| Formula | Symmetry | System | Theory | Surface formation energy [J/m^2] |
|---|---|---|---|---|
| Ag5Cu2 | I4/mmm | (101)-oriented surface, 11.3 Å film | PET-MAD-S 1.6 (machine-learned potential) | 1.2 |